Calculated properties

compound & space group & case & functional & remark & result \\
\hline
InAl4AsSb4 & R3m & (11-20) surface, 6.5 Å film & HISS & doubtful: it includes the strain energy of another functional's geometry & surface energy 0.66 J/m2 \\
β-Al2TiO5 & Cmcm & Ru substituting for Ti, 25% Ru & HSE06 & doubtful: two programs disagree under PBEsol & largest spin moment on one atom 1.285 μB \\
In$_{4}$Ga$_{3}$AlSb$_{8}$ & Cm & neutral O$_{i}$, 32-atom simulation cell, with respect to the elemental phases & r2SCAN & - & formation energy -2.33 eV \\
ZrNb$_{2}$N$_{3}$ & P$\bar{6}$m2 & neutral V$_{N}$ (site 2 of 3), simulation box of 48 atoms & r2SCAN & - & mean outward shift of the defect site's first shell of neighbours -0.003 Å; largest shift of a host atom 0.060 Å \\
Sc2ZrNiCu2Al2Ga & Amm2 & - & r2SCAN & - & formation energy -0.57 eV/atom \\
Pd2P & Cmc21 & (110) surface, 7.9 Å film & rev-vdW-DF2 & - & density of states within about 0.2 eV of the Fermi level 0.516 states/eV per atom \\
Na2In2SiS6 & Cc & neutral S interstitial, 44-atom cell & HSE06 & - & largest shift of a host atom 0.626 Å \\
Ti$_{8}$Ga$_{4}$CN$_{3}$ & P$\bar{3}$m1 & Al$_{Ga}$ (site 1 of 2), doped with 25% aluminum & LDA & - & density of states within about 0.4 eV of the Fermi level 0.430 states/eV per atom \\
RuAl$_{8}$ & I4/mmm & - & HSE12s & - & theoretical band gap 0.00 eV \\
BaTl$_{2}$S$_{2}$ & R$\bar{3}$m & In$_{Tl}$, 1 of 14 replaced & LDA & doubtful: it includes the strain energy of another functional's geometry & substitution energy 0.04 eV \\
NbCu$_{2}$(101) slab & I4/mmm & 10.5 Å thick film & HSE12s & - & density of states within about 0.2 eV of the Fermi level 0.521 states/eV per atom \\
TiCu8 & I4/mmm & - & PET-OMat-S (machine-learned potential) & - & bulk modulus 139 GPa \\
cubic BaNbO$_{3}$ & - & N$_{O}$, 1 of 24 replaced & r2SCAN & - & lattice constant a 4.100 Å; mean distance from the doped site to its 2 nearest neighbours 1.979 Å; change in volume per atom 0.038 % \\
Mg2Sn2GeO8 & C2/m & (100) surface, 5.0 Å film & r2SCAN & - & theoretical smallest direct gap 3.629 eV \\
Ba$_{2}$AuCu & Pmc2$_{1}$ & - & BEEF-vdW & - & density of states within about 0.4 eV of the Fermi level 0.681 states/eV per atom \\
EuGa$_{2}$Al$_{2}$ & I4/mmm & neutral Ga$_{Al}$, 25-atom simulation cell, with respect to the elemental phases & r2SCAN & doubtful: it includes the strain energy of another functional's geometry & formation energy 0.05 eV \\
WTi$_{2}$O$_{6}$ & - & thin film exposing the (10$\bar{1}$0) face, ~13 Å thick, indexed on the ordered crystal's axes & LDA+U & - & theoretical band gap 0.00 eV \\
La$_{2}$Zn$_{4}$Al$_{3}$Si & C222 & Au$_{Zn}$ (site 2 of 3), 1 of 12 replaced & MACE-MPA-0 (machine-learned potential) & - & substitution energy -0.80 eV \\
CoPdNi2 & R3m & (11-20) surface, 6.4 Å film & HSE06 & - & theoretical band gap 0.00 eV \\
Rb$_{2}$NaMnO$_{4}$(010) slab & P2$_{1}$/m & 11.9 Å thick film & HSE06 & - & ionization energy 5.18 eV \\
PuNiC$_{2}$ & Amm2 & - & PBEsol+SOC & - & net magnetic moment 1.19 μB/atom \\
NbW$_{7}$ & P4/mmm & Cr$_{Nb}$, 1 of 4 replaced & PBEsol & - & substitution energy 0.73 eV \\
CaLa$_{2}$P(11$\bar{2}$0) slab & R$\bar{3}$m & 8.0 Å thick film & HSE06 & - & work function 2.73 eV \\
Ba2AuN2 & C2/c, No. 15 & - & r²SCAN+D4 & - & volume 24.5 Å³/atom \\
TaNb$_{2}$C$_{2}$(11$\bar{2}$0) slab & R$\bar{3}$m & 7.8 Å thick film & PET-OMat-S (machine-learned potential) & - & surface energy 2.96 J/m2 \\
YZrN$_{2}$(110) slab & P4/mmm & 4.7 Å thick film & PBEsol & - & surface energy 1.36 J/m2 \\
Zn$_{7}$S$_{3}$Se$_{4}$ & R3m & P$_{Se}$ (site 2 of 4), 1 of 12 replaced & HSE06 & - & theoretical gap between filled and empty levels 0.000 eV \\
Mg2AgO6I & R3 & neutral Ag vacancy, 40-atom cell, from the pure elements & MACE-MPA-0 (machine-learned potential) & - & formation energy 0.07 eV \\
InBi (indium bismuthide) & P4/nmm & (101) slab, 3.5 Å thick film & PBEsol & doubtful & density of states within about 0.2 eV of the Fermi level 0.448 states/eV per atom \\
V$_{2}$Pt$_{9}$Au & P4/mmm & neutral Vac$_{Pt}$ (site 1 of 4), simulation box of 24 atoms & r2SCAN & - & density of states within about 0.4 eV of the Fermi level 0.872 states/eV per atom; spin polarisation near the Fermi level 29.04 %; largest spin moment on one atom 1.220 μB \\
Ga4AlAs4Sb & R3m & neutral Al-on-Ga antisite (site 4 of 4), 30-atom cell & r2SCAN & - & mean outward shift of the defect site's first shell of neighbours -0.001 Å; largest shift of a host atom 0.002 Å \\
Ca$_{2}$HfPbO$_{6}$(010) slab & P2$_{1}$/c & 5.8 Å thick film & r2SCAN & - & surface energy 1.23 J/m2 \\